First-principles data

According to PBEsol + Kubo-Greenwood, randomly placed Ti atoms on Sc sites in Al3Sc (space group Pm-3m) (2.9 per 100 lattice sites, or 12% of the Sc sites, atoms at rest, averaged over directions) (remark: over 15% unsure, as the sampled cells differ; the extrapolation to zero broadening is over 20% unsure) has a ρ0 of 6.6 μΩ-cm and a residual resistivity per unit defect concentration of 2.3 μΩ cm per % of sites.

At the HSE06 level, Hf on In's site near the interface of amorphous HfO2 on amorphous In2O3 (3.0 Å into the amorphous In2O3 from interface 1, at a site bonded to 6 O, Fermi level at the VBM of amorphous In2O3, against hcp Hf and tetragonal In) (remark: one site in one model; includes a wider rearrangement of the stack; not converged with the cell's size; a hybrid's energy for a metal is a doubtful reference; not checked against measurements) shows a ΔEf, charge state +3 of -10.69 eV.